{"formula": "TiPt7BeSi", "sg": "I4mm", "xc": "a learned potential, harmonic, on a structure that the potential relaxed and DFT didn't", "lowest Γ-point optical phonon frequency from a machine-learned potential (negative if imaginary) [cm^-1]": 62, "MLIP highest zone-center phonon frequency without the non-analytical correction [cm^-1]": 478, "lowest vibrational wavenumber among modes that double the unit cell (machine-learned force field, negative when imaginary) [cm^-1]": 27, "MLIP minimum phonon frequency ω_min (negative if imaginary, otherwise 0) [cm^-1]": 0, "phonon ω_max (MLIP) [cm^-1]": 478, "first moment of the normalised phonon DOS from a machine-learned potential [cm^-1]": 195}
{"formula": "InBeCdAgTe₄", "sg": "Pc", "xc": "a learned potential, harmonic, on a structure that the potential relaxed and DFT didn't", "lowest Γ-point optical phonon frequency from a machine-learned potential (negative if imaginary) [cm^-1]": 29, "MLIP highest zone-center phonon frequency without the non-analytical correction [cm^-1]": 468, "lowest vibrational wavenumber among modes that double the unit cell (machine-learned force field, negative when imaginary) [cm^-1]": 25, "MLIP minimum phonon frequency ω_min (negative if imaginary, otherwise 0) [cm^-1]": 0, "phonon ω_max (MLIP) [cm^-1]": 476, "first moment of the normalised phonon DOS from a machine-learned potential [cm^-1]": 148}
{"formula": "Ag", "sg": "P3̄c1", "xc": "a learned potential, harmonic, on a structure that the potential relaxed and DFT didn't", "lowest Γ-point optical phonon frequency from a machine-learned potential (negative if imaginary) [cm^-1]": 7, "MLIP highest zone-center phonon frequency without the non-analytical correction [cm^-1]": 184, "lowest vibrational wavenumber among modes that double the unit cell (machine-learned force field, negative when imaginary) [cm^-1]": 4, "MLIP minimum phonon frequency ω_min (negative if imaginary, otherwise 0) [cm^-1]": 0, "phonon ω_max (MLIP) [cm^-1]": 184, "first moment of the normalised phonon DOS from a machine-learned potential [cm^-1]": 114}
{"formula": "CrNbO4", "sg": "Cmmm", "xc": "a learned potential, harmonic, on a structure that the potential relaxed and DFT didn't", "lowest Γ-point optical phonon frequency from a machine-learned potential (negative if imaginary) [cm^-1]": -106, "MLIP highest zone-center phonon frequency without the non-analytical correction [cm^-1]": 824, "lowest vibrational wavenumber among modes that double the unit cell (machine-learned force field, negative when imaginary) [cm^-1]": -95, "MLIP minimum phonon frequency ω_min (negative if imaginary, otherwise 0) [cm^-1]": -106, "phonon ω_max (MLIP) [cm^-1]": 834}